Computed values

With DFT (PBE), we obtain for the (10-10) surface of Nb2C (space group P-3m1) (5.4 Å film) a work function of 3.4 eV.
With DFT (PBE), we obtain for the (110) Hf2RuNi surface (space group Fm-3m) (film 11.4 angstroms in thickness) a computed band gap of 0.0 eV.
With optB88-vdW, we obtain for an In(Si) center (site 2 of 4) in GeSi2C2Sn (space group P3m1) (substitution level 1/12) (remark: doubtful: it includes the strain energy of another functional's geometry) a substitution energy of 1.6 eV.
Calculations on BiVN2F2 (space group Cmmm) with MACE-MPA-0 (machine-learned potential) yield a lowest optical phonon at the zone centre (negative if imaginary) of -150.4 cm⁻¹.